DFT results

BEEF-vdW on rev-vdW-DF2 geometries run on uncoated beta-Ga2O3(010), ordered monolayer of the carboxylic acid C9H18O2 (R-COOH → RCOO* + H*, R = octyl, H* on a surface anion), packing density 4.37 molecules/nm², 3 per supercell (remark: this kind of calculation missed its lab check; such changes were mostly too negative) finished: Φ_coated − Φ_uncoated (step in E_vac at zero band bending) = -1.85 eV